Calculated properties

r²SCAN+U predicts that CoPd2F9 (C2) has an effective valence band density of states (300 K) of 4.7e+19 per cm³, an E(VB) − E(VB−1) in the spin channel of the valence-band maximum of 0.64 eV and an energy separation between the spin-up and spin-down valence-band maxima of 1.12 eV.
r²SCAN+U gives La5CoRe3O16 (P-1) an effective valence band density of states (300 K) of 1.8e+20 per cm³, an E(VB) − E(VB−1) in the spin channel of the valence-band maximum of 0.15 eV and an energy separation between the spin-up and spin-down valence-band maxima of 0.29 eV.